silver rhodium sulfide AgRhS₂ (P2₁/m); DFT-r2SCAN; average Ag vibrational frequency ω_av 83 cm^-1; average Rh vibrational frequency ω_av 205 cm^-1; average S vibrational frequency ω_av 313 cm^-1
strontium manganese nitride Sr₃MnN₃ (P6₃/m); DFT-r2SCAN; average Sr vibrational frequency ω_av 123 cm^-1; average Mn vibrational frequency ω_av 274 cm^-1; average N vibrational frequency ω_av 373 cm^-1
Lu₂O₂(O₂) (C2/m); DFT-r2SCAN; average Lu vibrational frequency ω_av 145 cm^-1; average O vibrational frequency ω_av 441 cm^-1
Ba₂CaB₆O₁₂ (R-3); DFT-r2SCAN; average Ba vibrational frequency ω_av 96 cm^-1; average Ca vibrational frequency ω_av 227 cm^-1; average B vibrational frequency ω_av 908 cm^-1; average O vibrational frequency ω_av 515 cm^-1
intermetallic YAuSn (P6₃mc); DFT-r2SCAN; average Y vibrational frequency ω_av 137 cm^-1; average Au vibrational frequency ω_av 78 cm^-1; average Sn vibrational frequency ω_av 130 cm^-1
Ge₂WF₈ (P-1); r²SCAN+U+rVV10; average Ge vibrational frequency ω_av 152 cm^-1; average W vibrational frequency ω_av 166 cm^-1; average F vibrational frequency ω_av 289 cm^-1
LaVO3 (P21/c); r²SCAN+U; average La vibrational frequency ω_av 126 cm^-1; average V vibrational frequency ω_av 309 cm^-1; average O vibrational frequency ω_av 387 cm^-1
manganese scandium tin oxide MnSc₂SnO₆ (R3); r²SCAN+U; average Mn vibrational frequency ω_av 185 cm^-1; average Sc vibrational frequency ω_av 282 cm^-1; average Sn vibrational frequency ω_av 206 cm^-1; average O vibrational frequency ω_av 426 cm^-1
Cu₂HgSnTe₂Se₂ (C2); r²SCAN+rVV10; average phonon frequency ⟨ω⟩ 120 cm^-1; first-moment Debye temperature 230 K; widest phononic band gap 9 cm^-1; zero-point energy (ZPE) 22.3 meV per atom; mass-specific isochoric heat capacity at 298 K 0.224 J/g·K
barium platinum sulfide Ba₆PtS₅ (C2/m); r²SCAN+rVV10; average Ba vibrational frequency ω_av 88 cm^-1; average Pt vibrational frequency ω_av 60 cm^-1; average S vibrational frequency ω_av 177 cm^-1
langasite-type barium tantalum gallium silicate; DFT-r2SCAN; average Ba vibrational frequency ω_av 105 cm^-1; average Ga vibrational frequency ω_av 249 cm^-1; average Ta vibrational frequency ω_av 172 cm^-1; average Si vibrational frequency ω_av 587 cm^-1; average O vibrational frequency ω_av 461 cm^-1
orthorhombic zinc germanium dinitride (Pna2₁); DFT-r2SCAN; average Zn vibrational frequency ω_av 188 cm^-1; average Ge vibrational frequency ω_av 283 cm^-1; average N vibrational frequency ω_av 595 cm^-1
C12A7 electride (C12A7:e-); DFT-r2SCAN; average Ca vibrational frequency ω_av 205 cm^-1; average Al vibrational frequency ω_av 483 cm^-1; average O vibrational frequency ω_av 450 cm^-1
ZnSe (R3m); DFT-r2SCAN; average Zn vibrational frequency ω_av 147 cm^-1; average Se vibrational frequency ω_av 159 cm^-1
potassium copper zirconium fluoride KCuZrF₇ (Cmcm); DFT-r2SCAN; average K vibrational frequency ω_av 108 cm^-1; average Cu vibrational frequency ω_av 209 cm^-1; average Zr vibrational frequency ω_av 247 cm^-1; average F vibrational frequency ω_av 297 cm^-1
LaZnSn (P63/mmc); DFT-r2SCAN; average La vibrational frequency ω_av 103 cm^-1; average Zn vibrational frequency ω_av 131 cm^-1; average Sn vibrational frequency ω_av 115 cm^-1
lithium permanganate (LiMnO₄) (Cmcm); DFT-r2SCAN; average Li vibrational frequency ω_av 290 cm^-1; average Mn vibrational frequency ω_av 447 cm^-1; average O vibrational frequency ω_av 444 cm^-1
Ca2TaMoO6 (P21/c); r²SCAN+U; average Ca vibrational frequency ω_av 209 cm^-1; average Ta vibrational frequency ω_av 182 cm^-1; average Mo vibrational frequency ω_av 236 cm^-1; average O vibrational frequency ω_av 426 cm^-1
zinc vanadium oxide Zn₂V₃O₈ (C2/m); r²SCAN+U; average Zn vibrational frequency ω_av 167 cm^-1; average V vibrational frequency ω_av 293 cm^-1; average O vibrational frequency ω_av 451 cm^-1
K₂ThTeO₆ (Fm-3m); DFT-r2SCAN; average K vibrational frequency ω_av 134 cm^-1; average Th vibrational frequency ω_av 141 cm^-1; average Te vibrational frequency ω_av 268 cm^-1; average O vibrational frequency ω_av 394 cm^-1
Ag₂HgSiTe₄ (I-42m); r²SCAN+rVV10; average Ag vibrational frequency ω_av 82 cm^-1; average Hg vibrational frequency ω_av 54 cm^-1; average Si vibrational frequency ω_av 306 cm^-1; average Te vibrational frequency ω_av 109 cm^-1
Cs3Re3S4I4 (Fm-3m); r²SCAN+rVV10; average Cs vibrational frequency ω_av 51 cm^-1; average Re vibrational frequency ω_av 202 cm^-1; average S vibrational frequency ω_av 296 cm^-1; average I vibrational frequency ω_av 69 cm^-1
caesium difluorophosphate (CsPO₂F₂) (Pnma); DFT-r2SCAN; average Cs vibrational frequency ω_av 58 cm^-1; average P vibrational frequency ω_av 627 cm^-1; average O vibrational frequency ω_av 474 cm^-1; average F vibrational frequency ω_av 327 cm^-1
potassium calcium magnesium antimonide K₂CaMgSb₂ (P-4m2); r²SCAN+rVV10; average K vibrational frequency ω_av 94 cm^-1; average Ca vibrational frequency ω_av 192 cm^-1; average Mg vibrational frequency ω_av 187 cm^-1; average Sb vibrational frequency ω_av 92 cm^-1